1. AgCu4Zn5 (P4/mmm), (110) surface, 4.0 Å film: HSE06 work function 4.33 eV
2. Nb2CN (11-20) surface (#187), film thickness 6.0 Å: r2SCAN work function 3.92 eV
3. RuIr4Co3 (110) surface (#123), film thickness 9.3 Å: r2SCAN+rVV10 (remark: doubtful) work function 5.12 eV
4. SrCaAg3 (Cmcm), (001) surface, 9.3 Å film: PBEsol work function 3.28 eV
5. CoNiSn4 (11-20) surface (#166), film thickness 4.3 Å: r2SCAN+rVV10 work function 4.46 eV
6. Pd2B (010) surface (#58), film thickness 10.2 Å: PBEsol work function 4.65 eV
7. CaRu2GeAs (100) surface (#107), film thickness 4.2 Å: r2SCAN work function 4.27 eV
8. Ir8Co (100) surface (#139), film thickness 8.0 Å: r2SCAN (remark: doubtful) work function 4.89 eV
9. Fe2CoNi3 (Cmmm), (010) surface, 20.9 Å film: r2SCAN+rVV10 work function 4.78 eV
10. FeIrPt6 (I4/mmm), (100) surface, 7.7 Å film: HSE06 (remark: doubtful) work function 5.31 eV
11. ZrCd3 (111) surface (#221), film thickness 7.5 Å: TM work function 3.83 eV
12. HfZrCu6 (11-20) surface (#148), film thickness 7.4 Å: PBEsol work function 4.80 eV
13. TaW2S4Se2, Sb substitutional on Ta (Sb(Ta)) in a sheet, substituted fraction x = 1/5: HSE06 (remark: doubtful) work function 5.34 eV
14. WSe2, Sc substitutional on W (Sc(W)) in a sheet, 25% Sc doping: MS2 work function 5.48 eV
15. δ′-Ti2N (101) surface, film thickness 14.9 Å: r2SCAN work function 2.80 eV
16. FeCo3Ga2 (110) surface (#123), film thickness 4.0 Å: PBEsol work function 4.78 eV
17. Pt3Al2 (P63/mmc), (10-11) surface, 8.8 Å film: HSE06 work function 4.82 eV
18. MoCo3Al2 (110) surface (#123), film thickness 7.7 Å: HSE06 work function 4.63 eV
19. HfNi2Si2 (100) surface (#139), film thickness 3.7 Å: PBEsol work function 4.48 eV
20. Hf2PSe2 (#166), 2D sheet, 2L: r2SCAN+D3(BJ) (remark: doubtful) work function 5.20 eV
21. BaPtAuBi2 (010) surface (#11), film thickness 9.8 Å: HSE06 work function 3.71 eV
22. LaPd7As2 (100) surface (#139), film thickness 8.3 Å: PBEsol work function 4.16 eV
23. CrRh8, (100) film, about 8 Å thick ({110} on the underlying cubic axes), with Co for the outermost Rh: r2SCAN (remark: doubtful) work function 4.44 eV
24. BaMgAg (P4/nmm), (100) surface, 9.4 Å film: PBEsol work function 2.85 eV